Calculated properties

r²SCAN+rVV10 predicts that the reaction Cu(hfac)2 → Cu(hfac)* + hfac* (Cu(hfac)2 = bis(hexafluoroacetylacetonato)copper) at a full inhibitor layer of aniline (bound by aniline → C6H6N* + ½ H2; 5.4 per nm²) on Cu (111), bare (1.48 nm² supercell) (remark: not checked against measurements; a lower path may exist; an inhibitor lifts off the surface, over an unknown barrier; from a constrained structure, not a true saddle; includes a rearrangement of the surface; the inhibitors move aside, over an unknown barrier) has a transition-state energy (relative to the separated reactants) of 5.48 eV and a shift of the transition-state energy by the inhibitor (inhibited less uninhibited surface, each at its best site) of 7.34 eV.
optB88-vdW//r²SCAN+rVV10 gives the reaction O-H* + Hf(MeCp)2Me(OMe) → O-Hf(MeCp)2(OMe)* + CH4 (Hf(MeCp)2Me(OMe) = methoxo(methyl)bis(methylcyclopentadienyl)hafnium) at a full inhibitor layer of ethanol (bound by EtOH + OH* → C2H5O* + H2O; 5.9 per nm²), less one molecule per cell, on amorphous HfO2 surface with an OH density of 6.7 nm⁻² (1.19 nm² supercell) (remark: not checked against measurements; a spectator ligand has slipped on or left its metal; one patch of a glass that a learned potential made) a transition-state energy (relative to the separated reactants) of 1.27 eV, an activation barrier (from the adsorbed state) of 2.50 eV, a shift of the transition-state energy by the inhibitor (inhibited less uninhibited surface, each at its best site) of 1.92 eV, a reaction energy (from the separated reactants to the adsorbed products) of -0.60 eV and a reaction energy (from the separated reactants to the separated products) of -0.65 eV.
rev-vdW-DF2//r²SCAN+rVV10 gives the reaction Hf(NMe2)4 → C8H23HfN4* + H* (by C-H scission; Hf(NMe2)4 = tetrakis(dimethylamido)hafnium) at a full inhibitor layer of 1-hexene (bound by BuCHCH2 → C6H11* + ½ H2; 4.4 per nm²) on bare Ru(0001) (1.57 nm² cell) (remark: not checked against measurements; the inhibitors move aside, over an unknown barrier) a transition-state energy (relative to the separated reactants) of 2.21 eV, an activation barrier (from the adsorbed state) of 2.79 eV, a shift of the transition-state energy by the inhibitor (inhibited less uninhibited surface, each at its best site) of 5.04 eV and a reaction energy (from the separated reactants to the adsorbed products) of 1.52 eV.
rev-vdW-DF2//r²SCAN+rVV10 predicts that the reaction [C6H5N]H* + Y(MeCp)3 → [C6H5N]Y(MeCp)2* + MeCpH (Y(MeCp)3 = tris(methylcyclopentadienyl)yttrium) at a full inhibitor layer of aniline (bound by aniline → C6H6N* + ½ H2; 2.7 per nm²) on W (110), bare (1.48 nm² supercell) (remark: not checked against measurements) has a transition-state energy (relative to the separated reactants) of 1.01 eV, an activation barrier (from the adsorbed state) of 1.90 eV, a reaction energy (from the separated reactants to the adsorbed products) of 0.22 eV and a reaction energy (from the separated reactants to the separated products) of 0.88 eV.